Co3Rh2Ir4 (space group C2/m)
functional: r2SCAN
Co-3d N(E<sub>F</sub>) per eV per Co atom: 1.09
Rh-4d N(E<sub>F</sub>) per eV per Rh atom: 0.91
Ir-5d N(E<sub>F</sub>) per eV per Ir atom: 0.77

Sr3RhPd (space group P21/c)
functional: r2SCAN
average Bader charge of Sr: 1.20 e
average Bader charge of Rh: -1.86 e
average Bader charge of Pd: -1.73 e